Computed values

Ta5C6 (space group Cmmm) / r2SCAN-L (remark: doubtful: it includes the strain energy of another functional's geometry) / E_form -0.28 eV per atom
Sc5Sb4S (space group I4/mmm, #139) / HSE06 / E_form -1.28 eV per atom
oxammite (C2H10N2O5) / LDA (remark: doubtful: it includes the strain energy of another functional's geometry) / E_form -1.08 eV per atom
Al2SnSe (space group I-42d, #122) / PBEsol / E_form -0.20 eV per atom
PtAg15 (space group P-6m2, #187) / r2SCAN+SOC / E_form 0.00 eV per atom
ScBi2Se4 (space group R-3m, #166) / r2SCAN+rVV10 / E_form -0.82 eV per atom
Mg2YAsO6 (space group R3, #146) / r2SCAN / E_form -2.68 eV per atom
USn2 (space group Cmmm, #65) / PET-OMat-S (machine-learned potential) / E_form -0.11 eV per atom
BaPb2Te3 (space group P-3m1, #164) / PET-MAD-S 1.6 (machine-learned potential) / E_form -1.04 eV per atom
Li4Au3Sb (space group I4/mmm, #139) / PBEsol / E_form -0.52 eV per atom
ScAgSe2 (space group P212121) / PBEsol / E_form -1.08 eV per atom
AgGaSeSO8 (space group C2/m), C2/m order with 0% unlike pairs / AM05 (remark: doubtful: it includes the strain energy of another functional's geometry) / E_form -0.83 eV per atom
Zr2TiNi4Si4 (space group Imm2, #44) / MACE-MPA-0 (machine-learned potential) / E_form -0.85 eV per atom
La3CuHfSe7 (space group P63, #173) / PBEsol (remark: doubtful: it relaxed to a cell whose proportions differ from the given one's by over 8%) / E_form -1.59 eV per atom
RuIn3 (space group P42/mnm, #136) / BEEF-vdW / E_form -0.11 eV per atom
Al7NSb6 (space group I-4m2, #119) / PBEsol / E_form -0.07 eV per atom
Cu2ZnGeTe4 (space group Aem2, #39) / SCAN+rVV10 (remark: doubtful: it includes the strain energy of another functional's geometry) / E_form -0.12 eV per atom
Pd2CuSn (space group Pmmn) / MS0 (remark: doubtful: it includes the strain energy of another functional's geometry) / E_form -0.45 eV per atom
Fe2CoPd3Ni2 (space group R3m) / MACE-MPA-0 (machine-learned potential) / E_form 0.06 eV per atom
In3Al4As6Sb (space group Imm2) / HSE06 / E_form -0.46 eV per atom
CoAu3Ni3 (space group Imm2, #44) / HSE06 (remark: doubtful: it includes the strain energy of another functional's geometry) / E_form -0.04 eV per atom
Sr2CuNi3P4 (space group P-4m2, #115) / HSE06 (remark: doubtful: it includes the strain energy of another functional's geometry) / E_form -0.73 eV per atom
ZrNb3Ru (space group R3m, #160) / LDA (remark: doubtful: it includes the strain energy of another functional's geometry) / E_form -0.11 eV per atom
As5P3 (space group P1, #1), P1 order with 58% unlike pairs / vdW-DF-cx (remark: doubtful: it includes the strain energy of another functional's geometry) / E_form 0.06 eV per atom
AgCa2GaTe4 (space group I-42m, #121) / r2SCAN (remark: doubtful: it includes the strain energy of another functional's geometry) / E_form -0.92 eV per atom
SnAg3Au3In5 (space group P3m1, #156) / PBEsol / E_form -0.06 eV per atom
CdSrCrSnO6 (space group F-43m, #216) / PBEsol / E_form -1.83 eV per atom
CuAlSe2 (space group R3m, #160) / vdW-DF-cx / E_form -0.48 eV per atom
La2NiPtGa4Al8 (space group I4/mmm, #139) / PET-OMat-S (machine-learned potential) / E_form -0.60 eV per atom
Ti4FeRh (space group P4/mmm, #123) / AM05 / E_form -0.44 eV per atom
TaWRuNi5 (space group Amm2) / r2SCAN+rVV10 / E_form -0.19 eV per atom
NaCaSbCl6 (space group P312) / r2SCAN / E_form -1.81 eV per atom